formula & space group & theory & result \\
\hline
BaLaO$_2$I & P2$_1$/m & r2SCAN + spin-orbit coupling & magnitude of the valence-band spin splitting 0.00 meV; valence-band spin-splitting coefficient α 0.00 eV Å; spin splitting of the conduction band 0.00 meV; k-linear conduction-band spin-splitting coefficient 0.00 eV Å \\
RuAs4 & P21/c & r2SCAN + spin-orbit coupling & magnitude of the valence-band spin splitting 0.00 meV; valence-band spin-splitting coefficient α 0.00 eV Å; spin splitting of the conduction band 0.00 meV; k-linear conduction-band spin-splitting coefficient 0.00 eV Å \\
NH$_4$Ga(NH$_3$)F$_4$ & C2/m & r2SCAN + spin-orbit coupling & magnitude of the valence-band spin splitting 0.00 meV; valence-band spin-splitting coefficient α 0.00 eV Å; spin splitting of the conduction band 0.00 meV; k-linear conduction-band spin-splitting coefficient 0.00 eV Å \\
K$_2$SeO$_4$ & Pnma & r2SCAN + spin-orbit coupling & magnitude of the valence-band spin splitting 0.00 meV; valence-band spin-splitting coefficient α 0.00 eV Å; spin splitting of the conduction band 0.00 meV; k-linear conduction-band spin-splitting coefficient 0.00 eV Å \\
RbBeVO$_4$ & Pna2$_1$ & r2SCAN + spin-orbit coupling & magnitude of the valence-band spin splitting 0.00 meV; spin splitting of the conduction band 0.00 meV \\
C14H15NO2 & Aea2 & r2SCAN + spin-orbit coupling & magnitude of the valence-band spin splitting 0.00 meV; spin splitting of the conduction band 0.00 meV \\
K$_2$MgZn$_2$Se$_4$ & C2/m & r2SCAN + spin-orbit coupling & magnitude of the valence-band spin splitting 0.00 meV; valence-band spin-splitting coefficient α 0.00 eV Å; spin splitting of the conduction band 0.00 meV; k-linear conduction-band spin-splitting coefficient 0.00 eV Å \\
TaOIBrCl & C2/m & r2SCAN + spin-orbit coupling & magnitude of the valence-band spin splitting 0.00 meV; valence-band spin-splitting coefficient α 0.00 eV Å; spin splitting of the conduction band 0.00 meV; k-linear conduction-band spin-splitting coefficient 0.00 eV Å \\
CsCu$_2$ICl$_2$ & P2$_1$/m & r2SCAN + spin-orbit coupling & magnitude of the valence-band spin splitting 0.00 meV; valence-band spin-splitting coefficient α 0.00 eV Å; spin splitting of the conduction band 0.00 meV; k-linear conduction-band spin-splitting coefficient 0.00 eV Å \\
NaTl$_5$Cl$_6$ & C2/m & r2SCAN + spin-orbit coupling & magnitude of the valence-band spin splitting 0.00 meV; valence-band spin-splitting coefficient α 0.00 eV Å; spin splitting of the conduction band 0.00 meV; k-linear conduction-band spin-splitting coefficient 0.00 eV Å \\
Li$_5$(PO$_4$)F$_2$ & Amm2 & r2SCAN + spin-orbit coupling & magnitude of the valence-band spin splitting 0.00 meV; spin splitting of the conduction band 0.00 meV \\
K2PtCl3F & Amm2 & r2SCAN + spin-orbit coupling & magnitude of the valence-band spin splitting 19 meV; spin splitting of the conduction band 0.00 meV; k-linear conduction-band spin-splitting coefficient 0.06 eV Å \\